DFT results

[RPBE//rev-vdW-DF2] adsorbed Rh(CH2CHCH2) on the Si-terminated (011) surface of MnP-type RhSi (axis convention b < a < c) (remark: the same calculation in rev-vdW-DF2 missed its lab check): formation energy w.r.t. Rh(s) + CH4(g) + H2(g) = 2.82 eV